Compound  Case  Method  Remark  Kinetic isotope effect on the reverse rate, hydrogen over deuterium (at 125 °C)  Kinetic isotope effect on the reverse rate, hydrogen over deuterium (at 400 °C)
a Si dangling bond (backed by two Si and one O) near the interface of HfSiO4 on Si(001)  0.7 Å into the Si from interface 1, the upper (001) face of Si against HfSiO4, total charge +1, reaction: Si-H + H on an anion → bare Si + H2  r2SCAN + harmonic transition-state theory  one path at one site in one model; only H's modes are counted, with one too many at the saddle; no tunnelling; the same calculation in HSE06 missed its lab check  1.0  1.1